Simulation summary

gas-phase reaction e + Ag(CO) → Ag⁺ + CO + 2e by B2GP-PLYP-D3(BJ)//ωB97X-D3(BJ) (remark: not checked against measurements) => 0 K thermochemical threshold energy 7.62 eV
electron-impact fragmentation of IrH2F gas into the cation IrH2⁺ and the atomic anion F⁻ by CCSD(T)//ωB97X-D3(BJ) (remark: not checked against measurements) => 0 K thermochemical threshold energy 9.44 eV
the gas-phase dissociative electron attachment e⁻ + GeCl4(py) → GeCl3(py) + Cl⁻, py: pyridine by B2GP-PLYP-D3(BJ)//ωB97X-D3(BJ) (remark: not checked against measurements) => 0 K thermochemical threshold energy -0.21 eV
the gas-phase dissociative ionization e⁻ + PMe2Ph → PMe2⁺ + Ph + 2 e⁻ by PBE0-D3(BJ)//ωB97X-D3(BJ) (remark: not checked against measurements) => 0 K thermochemical threshold energy 11.44 eV